At the r²SCAN+rVV10 level, the band of the Ge-Si stretch of SiH2 bonded to C and Ge (one mode per cell) at the reacting site after the step SiH3CH3(g) → SiH2CH3* + H* (at two bonded surface atoms (bare Ge and bare Ge)) on otherwise H-saturated Ge(110) surface (1.4 nm² cell) (remark: not checked against measurements; this method's intensities are noisy on Si and Ge, and weak ones by twofold or more; the product may have lower forms) shows a surface-normal component of the infrared intensity per cell of 0.0 km/mol.
According to r²SCAN+rVV10, the band of the O-H stretch of hydrogen-bonded OH bonded to Si (one mode per cell) at the reacting site after the step Hf-O-H* + HfCl4 → Hf-O-HfCl3* + HCl (earlier: HfCl4 binds at O-H and loses Cl as HCl, then H2O replaces the grafted group's Cl with OH, releasing HCl (three times)) on hydroxylated α-cristobalite SiO2(101) (single silanols, 4.9 OH/nm²) (1.6 nm² cell) (remark: not checked against measurements; the product may have lower forms) has a surface-normal component of the infrared intensity per cell of 110 km/mol.
According to rev-vdW-DF2, the band of the wag of SiH2 bonded to I and N (one mode per cell) at the reacting site after the step N-H* + SiH2I2 → N-SiH2I* + HI on β-Si3N4(0001) with 6.0 NH2 and 6.0 NH per nm² (1.5 nm² cell) (remark: not checked against measurements; the product may have lower forms) has a surface-normal component of the infrared intensity per cell of 27 km/mol.
At the r²SCAN+rVV10 level, the band of the umbrella of CH3 bonded to Si (9 modes per cell) on Si(111), with one CH3 on each top Si atom (1.2 nm² cell) (remark: not checked against measurements; this method's intensities are noisy on Si and Ge, and weak ones by twofold or more) shows a surface-normal component of the infrared intensity per cell of 43 km/mol.